DFT results

[GFN1-xTB (tight binding)] TiMoSe4 (P-6m2), As substituting for Se (next to 3 Mo), 6.25% As: density of electronic states g(E) within roughly 0.4 eV on either side of the Fermi level = 0.761 states/eV per atom
[HSE06@PBE] Ga3BAs4 (P-43m): calculated widest DOS gap near the Fermi level EF = 1.086 eV, calculated gap between the highest occupied and lowest unoccupied levels = 1.086 eV
[PBE] Cu2InAlSe4 (I-4, no. 82), neutral copper vacancy (V_{Cu}) (site 2 of 2), 32-atom supercell, referenced to the pure elements: formation energy E_f = 0.41 eV
[PBE] α-WSi2, indium substitutional on silicon (In_{Si}), substitution level 1/18 (remark: doubtful): density of electronic states g(E) within roughly 0.4 eV on either side of the Fermi level = 0.183 states/eV per atom
[PBE] W4MoN5 (Amm2, no. 38), sulfur substitutional on nitrogen (S_{N}) (site 3 of 5), doped with 20% sulfur: density of electronic states g(E) within roughly 0.4 eV on either side of the Fermi level = 0.501 states/eV per atom
[LAK] Fe3CoNi8 (Pmmm, no. 47): density of electronic states g(E) within roughly 0.4 eV on either side of the Fermi level = 0.428 states/eV per atom, spin polarisation near the Fermi level = -40.67 %, largest local magnetic moment (spin contribution) = 3.208 μB
[PBEsol+D3(BJ)] (110) InGaSe2 surface (P4/mmm, no. 123), film thickness 8.5 Å (remark: doubtful: it includes the strain energy of another functional's geometry): surface energy σ = 0.65 J m⁻²
[PBE] Co2GaAl (P4/mmm), (110) surface, 10.1 Å film: average nearest-neighbour interatomic distance = 2.453 Å, separation of the film's two opposite outermost atomic planes = 8.629 Å, min. internuclear distance = 2.401 Å
[SevenNet-l3i5 (machine-learned potential)] pyrochlore AgSbO3, tin substitutional on antimony (Sn_{Sb}), substitution level 1/8: substitutional energy = 0.36 eV
[RPBE+D3] SnGeO4 (P-421m, no. 113) (remark: doubtful: it includes the strain energy of another functional's geometry): formation energy = -1.53 eV/atom
[rev-vdW-DF2] SnPtS2Te2, sheet: electron work function = 4.58 eV
[PBEsol] TiMn2Sn (Ama2), (100) surface, 6.6 Å film: surface energy σ = 1.59 J m⁻²
[WC] Mg3ZnO4 (Pm-3m, no. 221): calculated band gap Eg = 2.28 eV
[PBEsol] Co3Ir (Pm-3m, no. 221): density of electronic states g(E) within roughly 0.4 eV on either side of the Fermi level = 1.554 states/eV per atom, spin polarisation near the Fermi level = -5.42 %, Hill shear modulus = 154.1 GPa, Young's modulus E in the Hill approximation = 376.9 GPa, largest local magnetic moment (spin contribution) = 1.049 μB, Poisson's ratio from the Hill-averaged bulk and shear moduli = 0.223
[r2SCAN] stishovite (SiO2) (P42/mnm, no. 136), silver substitutional on silicon (Ag_{Si}), substitution level 1/8 (remark: doubtful: it includes the strain energy of another functional's geometry): substitutional energy = 11.21 eV
[LDA] (010) Pt2GeSi surface (Pmc21, no. 26), film thickness 6.1 Å: density of electronic states g(E) within roughly 0.2 eV on either side of the Fermi level = 0.553 states/eV per atom